Calculated properties

crystal, space group, case, theory, remark, result
rhenium in place of an molybdenum atom in amorphous Mo2C, -, averaged over the different sites, PBEsol on r2SCAN geometries, not checked against measurements; a learned potential made the glass; sites were chosen for an easy hop of the host's atom, "binding energy to a neighboring Mo vacancy (positive = attractive) 0.03 eV; migration barrier into a neighboring Mo vacancy 1.14 eV; Q − Q_self for the vacancy hop, with Mo as the self-diffusing atom (barrier difference less binding) 0.31 eV"
cubic Y2O3, -, "Ge-F pair (Ge_{Y}–F_{O}), charge -1, spin 1/2, on the Y site with 6 O at a mean 2.28 Å, about C1 symmetry, nucleus: O with 1 Ge at 1.92 Å and 3 Y at 2.26 to 2.42 Å, 1.92 Å from the atom with the most spin", r2SCAN on HSE06 geometries, -, quadrupolar coupling constant χ of oxygen-17 -3.07 MHz; Voronoi atomic spin population ρ 0.053 electrons
second transition state for Si–O bond cleavage by aqueous F⁻ in the SiO2 cluster model Si(OH)3-OSi(OH)2F, -, "3 further explicit waters, etchant at 1 mol/L, associative path; at this point: Si-O breaks", B3LYP-D4/C-PCM, -, Si–O_LG distance (LG: leaving group) 2.369 Å; imaginary-mode frequency ν_i (magnitude) 89 cm^-1
GaAs, F-43m, "ordered substitutional alloy with Si occupying 1/8 of the Ga sites, cell formula Ga7SiAs8, SG F-43m, charge 0, shear plane (111), shear direction [11-2], other σ_ij = 0", RPBE, -, Cauchy shear stress at 1.4% shear strain 0.28 GPa; Cauchy shear stress at 3.5% shear strain 0.70 GPa; Cauchy shear stress at 7% shear strain 1.36 GPa; Cauchy shear stress at 10.5% shear strain 1.96 GPa; Cauchy shear stress at 14% shear strain 2.51 GPa; Cauchy shear stress at 17.5% shear strain 3.00 GPa